DFT results

## B solute at the Σ9 (114)[1-10] STGB in bcc Mo, interstitial solute, areal density 4.75 nm⁻²
LAK + Landauer transport results
remark: the same calculation in r2SCAN missed its lab check on pure metals' clean boundaries
ΔRA relative to the clean boundary: 0.179 fΩ m²
RA: 1.14 fΩ m²
mean probability of electron backscattering at the interface: 57.4 %
Landauer G/A: 0.5052 ×10¹⁵ S/m²

## oxygen impurity at the Σ5 (310)[001] symmetric tilt boundary in fcc copper, interstitial solute, areal density 2.47 nm⁻²
PBEsol + Landauer transport results
remark: the same calculation in r2SCAN missed its lab check on pure metals' clean boundaries
ΔRA relative to the clean boundary: 0.314 fΩ m²
RA: 0.466 fΩ m²
mean probability of electron backscattering at the interface: 34.8 %
Landauer G/A: 0.7474 ×10¹⁵ S/m²

## substitutional Mo on the Ni site at the Σ5(310)[001] symmetric tilt grain boundary of CsCl-type NiAl, solute concentration per unit boundary area: 3.86 nm⁻²
LAK + Landauer transport results
remark: the same calculation in r2SCAN missed its lab check on pure metals' clean boundaries; may not be converged
ΔRA relative to the clean boundary: 0.25 fΩ m²
RA: 0.845 fΩ m²
mean probability of electron backscattering at the interface: 45.7 %
Landauer G/A: 0.5415 ×10¹⁵ S/m²

## substitutional Ag on the Al site at the Σ5(310)[001] symmetric tilt grain boundary of CsCl-type RuAl, solute concentration per unit boundary area: 1.18 nm⁻²
LAK + Landauer transport results
remark: the same calculation in r2SCAN missed its lab check on pure metals' clean boundaries; may not be converged
ΔRA relative to the clean boundary: 0.14 fΩ m²
RA: 2.71 fΩ m²
mean probability of electron backscattering at the interface: 77.9 %
Landauer G/A: 0.2875 ×10¹⁵ S/m²

## Cl segregated to the Σ7 (21-30)[0001] symmetric tilt GB in hexagonal close-packed Ru, taking the place of ruthenium atoms, 3.28 solute atoms per square nanometre
LAK + Landauer transport results
remark: the same calculation in r2SCAN missed its lab check on pure metals' clean boundaries; the solute changed the boundary's structure
ΔRA relative to the clean boundary: 0.426 fΩ m²
RA: 1.01 fΩ m²
mean probability of electron backscattering at the interface: 59.6 %
Landauer G/A: 0.5925 ×10¹⁵ S/m²

## Cu at the Σ7 (321)[-111] symmetric tilt grain boundary in fcc Rh, substituting for Rh, 1.23 solute atoms per nm²
r2SCAN + Landauer transport results
remark: this method missed its lab check on pure metals' clean boundaries; may not be converged
ΔRA relative to the clean boundary: -0.015 fΩ m²
RA: 0.488 fΩ m²
mean probability of electron backscattering at the interface: 53.0 %
Landauer G/A: 1.086 ×10¹⁵ S/m²